When a 2D slab of Mo₂TeS₃ in Cm (1 layer) is calculated with DFT-LDA (remark: doubtful), the ionization potential is 5.13 eV.
When the (010) surface of Cd2ZnS2Se in Imm2 (6.2 Å film) is calculated with DFT (PBE), the ionization potential is 5.66 eV.
When the Ga₃AlN₄ (11-20) surface in P3m1 (8.0 Å film) is calculated with HSE06@PBE, the ionization potential is 6.61 eV.
We ran PBE0@PBE on the PbCdS₂ (10-10) surface in R-3m (6.9 Å film) and found that its ionization potential is 6.27 eV.
We ran DFT (PBE) on a 2D slab of SnGeSe₂ in Pmc2₁ (1 layer) (remark: doubtful) and found that its ionization potential is 4.34 eV.
We ran DFT-LDA on a 2D slab of InGaSeTe in Cm (1 layer) (remark: doubtful) and found that its ionization potential is 5.49 eV.
We ran DFT (PBE) on the α-aluminium fluoride (10-10) surface in R-3c (7.1 Å film) and found that its ionization potential is 9.77 eV.
We ran DFT (PBEsol) on a (11-20) film of ScInN2 (about 7 Å thick, with Ga for the outermost Sc) and found that its ionization potential is 5.74 eV.
We ran rVV10 on a 2D slab of boron nitride in P-6m2 (2 layers) (remark: doubtful) and found that its ionization potential is 5.90 eV.
When the B₂NP (11-20) surface in R3m (8.7 Å film) is calculated with LAK, the ionization potential is 5.01 eV.
When a sheet of In5GaTe2Se4 in Cm (1 layer) is calculated with HSE06@PBE (remark: doubtful), the ionization potential is 5.98 eV.
When the (10-10) surface of 2H-SiC in P63mc (13.4 Å film, hydrogen-capped) is calculated with PBEsol+D3(BJ), the ionization potential is 4.90 eV.
When the silica (010) surface in Cc (4.3 Å film) is calculated with WC, the ionization potential is 8.31 eV. In experiments on SiO2 (amorphous), the ionisation energy is 9.4 eV.
When the rock-salt lead(II) sulfide (110) surface (4.2 Å film) is calculated with DFT-LDA, the ionization potential is 5.02 eV. When PbS (Fm-3m) is measured, the ionisation energy is 5 eV (photoemission threshold).
When a 2D slab of Pb₂Sn₂I₃Br₅ is calculated with HSEsol (remark: doubtful: the cells may differ in a second way, such as a distortion that only some of them made, so their differences needn't come from the stated change), the ionization potential is 6.99 eV.
We ran DFT (PBE) on the w-aluminum nitride (10-10) surface (16.2 Å film) and found that its ionization potential is 5.73 eV. Measurements on AlN (P63mc) find an ionisation energy of 9.5 eV (air-exposed epitaxial film, unchanged after sputter and anneal, synchrotron ARUPS).
When the zinc sulphide (001) surface in P4₂/mnm (7.6 Å film) is calculated with r2SCAN meta-GGA, the ionization potential is 6.42 eV. In experiments on ZnS (phase not stated), the ionisation energy is 7.6 eV.
We ran DFT (PBE) on the rhombohedral perovskite BiAlO₃ (11-20) surface (10.8 Å film) and found that its ionization potential is 5.72 eV.
When the (10-10) surface of MgLiP in P-62m (5.7 Å film) is calculated with RPBE, the ionization potential is 3.85 eV.
When the CdZnSeTe (11-20) surface in R3m (8.4 Å film) is calculated with DFT (PBE), the ionization potential is 5.34 eV.
We ran DFT (PBEsol) on the orthorhombic zinc germanium nitride (010) surface (9.7 Å film) and found that its ionization potential is 6.04 eV.
We ran HSE06@PBE on the cinnabar-type cadmium telluride (10-10) surface (5.2 Å film) and found that its ionization potential is 5.69 eV. In experiments on CdTe (phase not stated), the ionisation energy is 5.78 eV (photothreshold).
When the (110) surface of zinc-blende SiGe in F-43m (4.0 Å film, hydrogen-capped) is calculated with DFT (PBE), the ionization potential is 5.04 eV.
We ran DFT-LDA on a thin (110)-oriented layer of aluminum arsenide (about 14 Å thick, with Sb for the outermost As) and found that its ionization potential is 4.91 eV.